formula & case & method & remark & result \\
\hline
bilayer In$_{2}$S$_{3}$ in the α-In$_{2}$Se$_{3}$ structure with oppositely polarized layers (octahedral sides inward, AbBcA BaCcB stacking) & biaxially strained by -2%, stacking written from the bottom layer up, anion sites capitalized & HSE06 on r2SCAN+rVV10 geometries & not checked against measurements; a layer's own planes slip at some shifts, so it may keep its form only by symmetry & V$_{top}$ − V$_{bottom}$ (mean electrostatic potential at each layer's atoms) -3.9 mV \\
H_i in a-Ga-Zn-O (Ga:Zn = 1:1) & average over sites & DD-PBE0 + transition-state theory with r2SCAN prefactors & a learned potential made the glass; not checked against measurements; in r2SCAN it would probably ionise first at some sites; a larger cell would probably lower r2SCAN's barrier at some sites & log₁₀ Γ (Γ in s⁻¹), minimum-barrier hop from metal-bonded H to hydroxyl, charge -1, T = 250 °C -0.1 \\